clean Si(001)-2×1, with its top two layers of Ge, neutral As atom on Si's site, 2.36 nm² cell
functional: rev-vdW-DF2//r2SCAN+rVV10
remark: r2SCAN+rVV10 missed its lab check; the reference has a trapped carrier, so it depends on that one's depth
segregation energy from layer 9 to layer 3 (between dimer rows), negative if favorable: -0.23 eV
E$_{seg}$, 9th → 3rd layer, under a dimer row (negative if favorable): -0.46 eV
E$_{seg}$(9→4), inter-row site, negative = favourable: -0.18 eV
E$_{seg}$(9→4), site below a dimer row, negative = favourable: -0.32 eV
segregation energy from the ninth to the sixth atomic layer, negative if favourable: -0.14 eV

clean silicon(001)-2×1 with its top two layers of germanium, neutral C atom on Si's site, slab model with a 2.36 nm² lateral cell
functional: rev-vdW-DF2//r2SCAN+rVV10
remark: r2SCAN+rVV10 missed its lab check
segregation energy from layer 9 to layer 3 (between dimer rows), negative if favorable: 0.30 eV
E$_{seg}$, 9th → 3rd layer, under a dimer row (negative if favorable): -0.39 eV
E$_{seg}$(9→4), inter-row site, negative = favourable: 0.02 eV
E$_{seg}$(9→4), site below a dimer row, negative = favourable: -0.49 eV
segregation energy from the ninth to the sixth atomic layer, negative if favourable: -0.06 eV